When rhombohedral GaPtBa2 [#160] is calculated with r2SCAN+rVV10, the shear modulus is 5.0 GPa, the Young's modulus is 13.7 GPa, the Poisson ratio is 0.36, the density is 6.00 g/cm³, the hydrostatic bulk modulus is 14.0 GPa and the universal anisotropy index is 7.5.

When orthorhombic Ru7TiO16 [#71] is calculated with r²SCAN, the log moment slope with log volume is 1.83 and the hydrostatic bulk modulus is 258 GPa.